r2SCAN+rVV10 predicts that the band of the bend of OH bonded to Si (the higher in wavenumber of 2 such; one mode per cell) at the reacting site before the step In-O-H* + HfCl4 → In-O-HfCl3* + HCl (earlier: InMe3 binds at O-H and loses Me as CH4, then H2O replaces the grafted group's Me with OH, releasing CH4 (twice)) on α-cristobalite SiO2(101) with 4.9 single silanols per nm² (1.6 nm² cell) (remark: not checked against measurements) has an infrared intensity per cell for polarization perpendicular to the surface of 20 km/mol.